When VCr₂S₃ (space group #193) is calculated with r²SCAN+rVV10, the density is 4.41 g/cm3, the formation energy with respect to competing phases is 37 meV per atom, the crystal binding energy relative to isolated atoms is 4.62 eV per atom and the N(E_F) is 0.42 per eV per atom.
We ran DFT-r2SCAN on Ir₃InS₆ (space group #3) and found that its bulk modulus B_0 is 148 GPa.
We ran r²SCAN+rVV10 on Bi₂CaCl₂ (space group #166) and found that its V/N is 32.8 Å3/atom.
We ran DFT-r2SCAN on KGeH₃ (space group #62) and found that its density is 2.30 g/cm3, its formation energy with respect to competing phases is -31 meV per atom and its crystal binding energy relative to isolated atoms is 2.53 eV per atom.
We ran r²SCAN+D4 on PH₂F₃ (space group #1) and found that its density is 2.24 g/cm3 and its formation energy with respect to competing phases is 8 meV per atom.
We ran DFT-r2SCAN on IrKCs₂O₆ (space group #225) and found that its V/N is 18.1 Å3/atom.
When Ir₂Cr₂Sr₃O₁₂ (space group #224) is calculated with DFT-r2SCAN, the calculated bandgap energy is 0.08 eV.
We ran DFT-HSE06 on Th₂Ag₂O₅ (space group #12) and found that its calculated smallest direct band-gap energy E_g,dir is 3.76 eV.